DFT results

Compound	Symmetry	System	Method	Surface energy [J m⁻²]
Ba-Ca-Sn compound BaCaSn	No. 62	(001) facet, film thickness 9.6 Å	r2SCAN	0.58